formula  system  method  remark  mean bond length of Cl bound to 1 cation (at the face with the lower vacuum level) [Å]  mean Bader charge of Cl bound to 1 cation (at the face with the lower vacuum level) [e]  mean M–(μ_2-Cl) bond distance on the face with the lower vacuum energy level [angstrom]  average Bader charge Q$_B$ of chlorine with 2 neighbouring cations at the face where the vacuum level is lower [e]  mean M–(μ_3-O) bond distance on the face with the lower vacuum energy level [angstrom]  average Bader charge Q$_B$ of oxygen with 3 neighbouring cations at the face where the vacuum level is lower [e]
substrate-free Hf$_{0.5}$Zr$_{0.5}$O$_2$ film 6 cation layers thick, cut parallel to the (001) plane of the monoclinic P21/c crystal  Hf and Zr in alternate planes, with 1 × (O replaced by 2 Cl) on each face per 27 Å² cell  r2SCAN+rVV10  not checked against measurements  2.39  -0.64  2.62  -0.67  2.10  -1.28